Calculated properties

formula & functional & unrelaxed work of separation [J/m²] & spacing [Å] & work function of the contact [eV] & change of vacuum level on adding the sheet [eV] \\
\hline
monolayer PdSe2 on TiTe2 & r²SCAN+rVV10 & 0.277 & 3.298 & 5.013 & 0.012 \\
monolayer MoSSe (S side down) on TaN(110) & r²SCAN+rVV10 & 1.828 & 2.469 & 4.332 & -0.031 \\